clean Si(111) 2×2 surface with Si adatoms, reaction SiH3CH3(g) → SiH2CH3* + H* (dissociative adsorption; SiH2CH3 goes to the Si rest atom and H to the Si adatom) at an adatom and the nearest rest atom (bare Si and bare Si), A = 1.54 nm² per surface cell by RPBE//r²SCAN+rVV10 (remark: not checked against measurements) → reactant adsorption energy (negative if bound) 0.12 eV, energy change on going from the separated reactants to the product -1.28 eV
bare In0.5Ga0.5As(110), etch step HCl(g) → Cl (on 1 Ga) + H (on 1 As) (HCl splitting its H-Cl bond, starting over Ga and As), 1.46 nm² cell by HSE06-D3(BJ)//r²SCAN+rVV10 (remark: not checked against measurements; the alloy is an ordered stand-in) → E_ads of the reactant (negative if bound) -0.52 eV, E_rxn (product minus isolated reactants) -1.13 eV, energy of the same dissociation (from the separated reactants to its lowest product found, which may be bonded otherwise than in the equation) -1.35 eV
Si0.5Ge0.5(100)-(2×1) slab with every dimer atom bonded to a single H, etch step (*Si)2(*SiH)GeH + Cl2(g) → (*Si)2GeHCl + *SiHCl (Cl2 breaking the Ge-Si dimer bond), reactant-state bonds at one Ge centre: r(Ge–H) = 1.54 Å, r(Ge–Si) = 2.40/2.41/2.44 Å, cell area = 1.22 nm² by RPBE//r²SCAN+rVV10 (remark: not checked against measurements; one random arrangement of the alloy) → reactant adsorption energy before reaction (negative means binding) 0.09 eV, energy change from the separated reactants to the product -2.33 eV, E_rxn at the lowest-energy site found, separated reactants → product -2.51 eV
clean GaAs(001)-β2(2×4), reaction GaCl3(g) → GaCl2* + Cl* (dissociative adsorption; GaCl2 goes to the Ga atom and Cl to the As atom) at a threefold atom at the trench's edge and the dimer atom that it bears (bare Ga and bare As), A = 2.55 nm² per surface cell by rev-vdW-DF2//r²SCAN+rVV10 (remark: not checked against measurements) → reactant adsorption energy (negative if bound) -1.41 eV, energy of reaction from isolated reactants to product, at the best site identified -1.05 eV
GaP(001)-2×2:H, reaction InCH3(g) + H* → InH(CH3)* (insertion in a surface bond) at a surface P atom, one hydrogen atom per dimer, 1.18 nm² surface cell by RPBE//r²SCAN+rVV10 (remark: not checked against measurements) → reactant adsorption energy (negative if bound) 0.16 eV, energy change on going from the separated reactants to the product -0.49 eV
(101) surface of α-cristobalite SiO2 with 4.9 fluorine atoms per square nanometer, etch step (*O)SiF3 + HCl(g) → *OH + SiClF3(g) (HCl breaking the last Si-O back bond; once the site has reacted with 2 HF), simulation cell of 1.63 nm² by rev-vdW-DF2//r²SCAN+rVV10 (remark: not checked against measurements) → E_ads of the reactant (negative if bound) -0.27 eV, E(separated products) − E(separated reactants) 0.36 eV, ΔE_r for the most favorable site identified (isolated reactants → isolated products) 0.28 eV, ΔE (separated reactants → adsorbed products) 0.06 eV, desorption energy E_des of the volatile product 0.30 eV
clean InN(10-10), reaction Ga(CH3)3(g) → Ga(CH3)2* + CH3* (dissociative adsorption; Ga(CH3)2 goes to the N atom and CH3 to the In atom) at two bonded surface atoms (bare In and bare N), 1.61 nm² cell by RPBE//r²SCAN+rVV10 (remark: not checked against measurements) → reactant adsorption energy (negative if bound) -0.43 eV, energy change on going from the separated reactants to the product -1.30 eV
H-covered Si(001)-2×1, with one C atom just under the site, reaction SiH4(g) + H* → SiH3* + H2(g) (exchange with a surface group; the molecule's Si atom gives one of its own H atoms to the leaving group, and takes the surface's) at a surface Si atom, 2.36 nm² cell by ωB97M-V//r²SCAN+rVV10 (remark: not checked against measurements) → reactant adsorption energy (negative if bound) -0.28 eV, energy of reaction between isolated reactants and isolated products -0.06 eV, ΔE_rxn from the separated reactants to the adsorbed products, prior to desorption -0.12 eV, desorption energy E_des (gaseous product) 0.06 eV
OH-terminated α-Al2O3(0001) with a bridging-OH coverage of 15.3 per nm², reaction O-H* + AlMe3 → O-AlMe2* + CH4 (first ligand exchange), A = 1.37 nm² per surface cell by RPBE//r²SCAN+rVV10 (remark: not checked against measurements) → reactant adsorption energy (negative if bound) -0.39 eV, energy of reaction between isolated reactants and isolated products -1.59 eV, ΔE_rxn from the separated reactants to the adsorbed products, prior to desorption -1.47 eV, desorption energy E_des (gaseous product) -0.12 eV
GaN(0001), with three Cl for every four top Ga atoms, etch step *GaCl + HCl(g) → *GaCl-Cl + H (on 1 N) (HCl splitting its H-Cl bond), one N at the site coordinated before the step to Ga at 1.93, 1.94, 1.95 and 1.98 Å, 1.05 nm² simulation cell by ωB97M-V//r²SCAN+rVV10 (remark: not checked against measurements; the polar slab has an unscreened field) → reactant adsorption energy before reaction (negative means binding) -0.20 eV, energy change from the separated reactants to the product 0.93 eV
β-ZrF4(100) surface, ligand transfer F* + AlH(CH3)2 → H* + AlF(CH3)2, which hands H to a top Zr atom (originally bonded to 6 F), surface area of 1.54 nm² per cell by rev-vdW-DF2//r²SCAN+rVV10 (remark: not checked against measurements) → reactant adsorption energy before reaction (negative means binding) -1.49 eV, E_rxn, isolated reactants to isolated products 0.55 eV, ΔE_rxn (separated reactants → adsorbed products, before desorption) -1.20 eV, desorption energy of the product molecule 1.75 eV
Ir(111), with a quarter layer of O in fcc hollows (2×2), etch step HCl(g) → Cl (on 1 Ir) + H (on 1 O) (HCl splitting its H-Cl bond, starting over Ir and O), surface area of 1.02 nm² per cell by r²SCAN+rVV10 (remark: not checked against measurements) → reactant adsorption energy before reaction (negative means binding) -0.63 eV, energy change from the separated reactants to the product -1.18 eV
unpassivated MgO(100) surface, etch step CF3I(g) → CF3 (on 2 Mg and 1 O) + I (on 2 Mg) (CF3I breaking its C-I bond), simulation cell of 1.41 nm² by RPBE//r²SCAN+rVV10 (remark: not checked against measurements) → E_ads of the reactant (negative if bound) 0.26 eV, E_rxn (product minus isolated reactants) -0.58 eV
clean InP(001)-2×4 with mixed dimers, reaction In(CH3)3(g) → In(CH3)2* + CH3* (dissociative adsorption; In(CH3)2 goes to the P atom and CH3 to the In atom) at the two atoms of one dimer (bare In and bare P), 2.77 nm² cell by ωB97M-V//r²SCAN+rVV10 (remark: not checked against measurements) → reactant adsorption energy (negative if bound) -0.92 eV, energy change on going from the separated reactants to the product -1.38 eV
otherwise H-covered Ge(110), reaction SiH3Cl(g) → SiH2Cl* + H* (dissociative adsorption) at two bonded surface atoms (bare Ge and bare Ge), 1.36 nm² cell by HSE06-D3(BJ)//r²SCAN+rVV10 with a CCSD(T) cluster correction (remark: not checked against measurements) → reactant adsorption energy (negative if bound) -0.38 eV, energy change on going from the separated reactants to the product -1.79 eV
fluorinated wurtzite ZnO(10-10) with 11.9 F/nm², ligand transfer F* + Al(C2H5)3 → C2H5* + AlF(C2H5)2, which hands C2H5 to a top Zn atom (originally bonded to 4 F and 1 O), surface area of 1.34 nm² per cell by HSE06-D3(BJ)//r²SCAN+rVV10 (remark: not checked against measurements; a structure isn't fully relaxed; its electronic state is in doubt; the surface is metastable, as it has a lower form) → reactant adsorption energy before reaction (negative means binding) -1.18 eV
hydroxylated monoclinic ZrO2(-111) surface with a bridging OH density of 4.5 nm⁻², reaction O-H* + SiH2(NEt2)2 → O-SiH2(NEt2)* + HNEt2 (first ligand exchange), A = 1.33 nm² per surface cell by r²SCAN+rVV10 (remark: not checked against measurements) → reactant adsorption energy (negative if bound) -1.87 eV, energy of reaction between isolated reactants and isolated products -0.56 eV, energy of the separated products relative to the separated reactants, at the best site found -1.41 eV
β-Si3N4(0001) with 6.0 × 10¹⁴ OH/cm² and 6.0 × 10¹⁴ NH/cm², etch step (*N)2(*NH)Si(OH) + H2O(g) → (*N)2Si(OH)2···*NH2 (H2O adding across the Si-N back bond (to *NH), with a neighbouring group of the surface as the proton's relay), simulation cell of 1.50 nm² by rev-vdW-DF2//r²SCAN+rVV10 (remark: not checked against measurements; the surface is metastable, as it has a lower form) → E_ads of the reactant (negative if bound) -0.58 eV, E_rxn (product minus isolated reactants) 0.91 eV
amorphous InGaZnO4 with 6.9 OH/nm², reaction O-H* + Hf(NMe2)4 → O-Hf(NMe2)3* + HNMe2 (first ligand exchange), A = 1.16 nm² per surface cell by RPBE//r²SCAN+rVV10 (remark: not checked against measurements; a more strongly bound state lies off this path; one patch of a glass that a learned potential made) → reactant adsorption energy (negative if bound) 1.48 eV
H-terminated Si(001)-(2×1) with a subsurface P neighbour (one atom, just below the reaction site), reaction Ge2H6(g) + H* → GeH3* + GeH4(g) (exchange with a surface group; the two bonds swap partners) at a surface Si atom, A = 2.36 nm² per surface cell by r²SCAN+rVV10 (remark: not checked against measurements) → reactant adsorption energy (negative if bound) -0.33 eV, energy of reaction between isolated reactants and isolated products -0.14 eV, ΔE_rxn from the separated reactants to the adsorbed products, prior to desorption -0.35 eV, desorption energy E_des (gaseous product) 0.21 eV
fluorinated β-Ga2O3(010), with 11.6 F per nm², ligand transfer F* + SnCl4 → Cl* + SnFCl3, which hands Cl to a top Ga atom (originally bonded to 3 F and 2 O), 1.37 nm² cell by rev-vdW-DF2//r²SCAN+rVV10 (remark: not checked against measurements; the surface is metastable, as it has a lower form) → reactant adsorption energy before reaction (negative means binding) -1.07 eV, E_rxn, isolated reactants to isolated products -0.05 eV, ΔE_rxn (separated reactants → adsorbed products, before desorption) -1.11 eV, desorption energy of the product molecule 1.06 eV